DFT results

Calculations on calcium silver selenide (CaAg₂Se₄) in I4₁/a with HSE06 hybrid DFT yield a calculated bandgap energy of 0.0 eV. With DFT-LDA, we obtain for Pt5CuP in P4/mmm (-1.2% uniaxial strain along [100]) a calculated bandgap energy of 0.0 eV. With r2SCAN meta-GGA, we obtain for ZnTe (zinc telluride) in P4₂/mnm (+4.5% [110]/[001] shear strain) a calculated bandgap energy of 1.8 eV. In experiments on unstrained ZnTe (F-43m), the band gap is 2.2 eV (approximate). With MACE-MPA-0 (machine-learned potential), we obtain for Cu2CdGeSeS3 in P1 (P1 order with 50% unlike pairs) a B0 of 60 GPa. Calculations on V₂NbCu₃ intermetallic in P4/mmm with vdW-DF-C09 yield a calculated bandgap energy of 0.0 eV. Calculations on CdSSeSn in P2/m with PET-OMAD-S (machine-learned potential) yield an average volume per atom of 23 Å3/atom. With OFR2, we obtain for tungsten platinum selenide (WPt₃Se₈) in C2/m (remark: doubtful: it includes the strain energy of another functional's geometry) a formation energy per atom of -0.3 eV per atom. With SevenNet-0 (machine-learned potential), we obtain for CeCu₂Al₃ intermetallic in P6/mmm an average volume per atom of 17 Å3/atom. Calculations on CHf₄N₃ in C2/c with PET-OMAD-S (machine-learned potential) yield a polycrystalline shear modulus in the Voigt-Reuss-Hill approximation of 164.7 GPa, a Hill-averaged Young's modulus of 407.0 GPa, a Poisson's ratio (Voigt–Reuss–Hill average) of 0.235, an isotropic aggregate VP of 5.879 km s⁻¹, an aggregate shear-wave velocity VS of 3.460 km s⁻¹ and a Debye temperature derived from elastic moduli of 504.6 K. Calculations on ClFYb in P4/nmm (at 6 GPa) with SCAN yield an average electron effective mass of 0.46 m₀. Calculations on nickel aluminum selenide (Ni₅AlSe₂) in I4/mmm (+2.25% (001) biaxial strain, out-of-plane dimension fixed) with r2SCAN+rVV10 yield a calculated bandgap energy of 0.0 eV. With PET-OMat-S (machine-learned potential), we obtain for C₇GeSi₆ in Imm2 a B0 of 201 GPa. With DFT (PBEsol), we obtain for Cl₂HgPb₂S₂ in C2/m (+3% (001) biaxial strain, out-of-plane dimension fixed) a direction-averaged hole mass mh (harmonic mean) of 1.497 m₀, a strain energy per atom of 9.942 meV/atom and a mean in-plane stress σ∥ (positive = tensile) of 1.828 GPa. Calculations on WCu₃ intermetallic in Immm with HSE06 hybrid DFT yield an average volume per atom of 13 Å3/atom. Calculations on SiGeSb2Se6 in R-3 (R-3 order with 0% unlike pairs) with MACE-MPA-0+D3(BJ) (machine-learned potential) yield a total-energy difference E − E(ordered R3) of 1.491 meV/atom. Calculations on lithium thallium oxide (LiTlO) in C2/m with RPA@r2SCAN yield an E − E(Pmmn) of 59.27 meV/atom.